Calculated properties

We ran transition-state theory on HSE06-D3(BJ)//r2SCAN+rVV10 on the reaction SnCl4(g) + H* → SnCl3* + HCl(g) (exchange with a surface group; the two bonds swap partners) at a surface Si atom on hydrogen-covered (111) surface of silicon (1.15 nm² cell) (remark: not checked against measurements; other bonds change too) and found that its log10 of the rate of crossing the barrier in s⁻¹ (from the gas at 1 Torr, per free site, 400 °C) is -7.6, its log10 of the rate of crossing the barrier in s⁻¹ (from the gas at 1 Torr, per free site, 600 °C) is -5.3, its log10 of the rate of crossing the barrier in s⁻¹ (from the gas at 1 Torr, per free site, 800 °C) is -3.9, its log10 of the rate of crossing the barrier in s⁻¹ (from the gas at 1 Torr, per free site, 1000 °C) is -2.8, its log10 of the rate constant of crossing the barrier in s⁻¹ (from the adsorbed state, 400 °C) is 0.2 and its log10 of the rate constant of crossing the barrier in s⁻¹ (from the adsorbed state, 600 °C) is 3.1. We ran transition-state theory on HSE06-D3(BJ)//r2SCAN+rVV10 on the etch step (*O)SiF3 + COF2(g) → *OCOF + SiF4(g) (COF2 breaking the last Si-O back bond; once the site has reacted with 2 HF) on a-SiO2 (4.1 OH/nm²) (at the Si that starts bonded to F at 1.56, F at 1.57, F at 1.57 and O at 1.60 Å, whose 1.60 Å bond breaks, 1.45 nm² cell) (remark: r2SCAN+rVV10 missed its lab check on barriers; one patch of a glass that a learned potential made; one site of one small amorphous model; the surface is metastable, as it has a lower form) and found that its log10 of the rate of crossing the barrier in s⁻¹ (from the gas at 1 Torr, per free site, 25 °C) is -26.1, its log10 of the rate of crossing the barrier in s⁻¹ (from the gas at 1 Torr, per free site, 250 °C) is -14.8, its log10 of the rate of crossing the barrier in s⁻¹ (from the gas at 1 Torr, per free site, 600 °C) is -8.6, its log10 of the rate constant of crossing the barrier in s⁻¹ (from the adsorbed state, 25 °C) is -21.3, its log10 of the rate constant of crossing the barrier in s⁻¹ (from the adsorbed state, 250 °C) is -7.6 and its log10 of the rate constant of crossing the barrier in s⁻¹ (from the adsorbed state, 600 °C) is -0.2.